Calculated properties

Task: estimate the DFT-PBE result for sodium antimonide (NaSb) (P2_1/c).
Answer: minimum distance from Sb to its nearest neighbors 2.893 Å and longest Sb bond length in the first coordination shell 3.400 Å

Task: estimate the PBE+D3(BJ) result for Bi2Sb2S3Te3 (Cm).
Answer: minimum distance from Sb to its nearest neighbors 2.701 Å and longest Sb bond length in the first coordination shell 2.729 Å

Task: estimate the DFT-PBE result for In6PAs3Sb2 (P3m1) (+1.2% biaxial strain in the (0001) plane) (remark: doubtful: the k-mesh, or the interpolation on it, may be too coarse).
Answer: minimum distance from Sb to its nearest neighbors 3.101 Å and longest Sb bond length in the first coordination shell 3.137 Å